TiRhPtAl (I-4m2) by DFT (r2SCAN) => density 10.70 g/cm³, mean distance to the nearest neighbour 2.692 Å, lattice constant a 4.016 Å, lattice constant c 7.173 Å, mean distance from the Rh site to its 12 nearest neighbours 2.741 Å